Computed values

Task: estimate the r²SCAN+rVV10 result for C18H16N2O2 [Pnc2].
Answer: quadrupole coupling size (N) 4.80 MHz and highest NQR line (N) 3.63 MHz

Q: What does r²SCAN+U give for KNi(CO3)2 [R-3]?
A: The quadrupole coupling size (Ni) is 0.254 MHz, the highest NQR line (Ni) is 0.127 MHz, the field gradient Vzz (C) is 2.98 ×10²¹ V/m², the field gradient's asymmetry (C) is 0.00, the field gradient Vzz (O) is 10.5 ×10²¹ V/m² and the field gradient's asymmetry (O) is 0.47.

Task: estimate the r²SCAN+rVV10 result for Ba2SbS3 [Immm].
Answer: quadrupole coupling size (Sb) 368 MHz and highest NQR line (Sb) 108 MHz

Task: estimate the DFT (r2SCAN) result for CaPdTe [P63mc].
Answer: quadrupole coupling size (Pd) 194 MHz, highest NQR line (Pd) 58.3 MHz, field gradient Vzz (Te) -16.9 ×10²¹ V/m² and field gradient's asymmetry (Te) 0.00

Task: estimate the DFT (r2SCAN) result for ScPdZn [I4mm].
Answer: quadrupole coupling size (Pd) 70.6 MHz, highest NQR line (Pd) 21.2 MHz, field gradient Vzz (Zn) -2.22 ×10²¹ V/m², field gradient's asymmetry (Zn) 0.00, quadrupole coupling size (Zn) 6.54 MHz and highest NQR line (Zn) 1.96 MHz

Q: What does r²SCAN+U give for BaScCr2O8 [P-3m1]?
A: The quadrupole coupling size (Sc) is 11.7 MHz, the highest NQR line (Sc) is 2.50 MHz, the field gradient Vzz (Cr) is 3.62 ×10²¹ V/m², the field gradient's asymmetry (Cr) is 0.87, the quadrupole coupling size (Cr) is 13.1 MHz and the highest NQR line (Cr) is 7.33 MHz.

Task: estimate the DFT (r2SCAN) result for PdCu2Ga8 [C2/m].
Answer: quadrupole coupling size (Cu) 5.35 MHz and highest NQR line (Cu) 2.91 MHz

Task: estimate the DFT (r2SCAN) result for SrLaCuS3 [Pnma].
Answer: quadrupole coupling size (La) 21.4 MHz, highest NQR line (La) 4.58 MHz, field gradient Vzz (Cu) 2.33 ×10²¹ V/m², field gradient's asymmetry (Cu) 0.13, quadrupole coupling size (Cu) 12.4 MHz and highest NQR line (Cu) 6.22 MHz

Task: estimate the DFT (r2SCAN) result for K2Hf(PO4)2 [P-3].
Answer: quadrupole coupling size (Hf) 42.7 MHz, highest NQR line (Hf) 9.15 MHz, field gradient Vzz (P) -2.83 ×10²¹ V/m² and field gradient's asymmetry (P) 0.00

Task: estimate the r²SCAN+rVV10 result for NaBaSbSe3 [P21/c].
Answer: quadrupole coupling size (Ba) 13.8 MHz, highest NQR line (Ba) 7.14 MHz, field gradient Vzz (Sb) -22.3 ×10²¹ V/m², field gradient's asymmetry (Sb) 0.21, quadrupole coupling size (Sb) 292 MHz and highest NQR line (Sb) 86.9 MHz

Q: What does r²SCAN+rVV10 give for RbCaAs [P4/nmm]?
A: The quadrupole coupling size (Ca) is 2.11 MHz, the highest NQR line (Ca) is 0.452 MHz, the field gradient Vzz (As) is 3.07 ×10²¹ V/m², the field gradient's asymmetry (As) is 0.00, the quadrupole coupling size (As) is 23.1 MHz and the highest NQR line (As) is 11.5 MHz.

Task: estimate the r²SCAN+rVV10 result for C13H17BrN2O [P2_1].
Answer: quadrupole coupling size (Br) 44.2 MHz and highest NQR line (Br) 23.4 MHz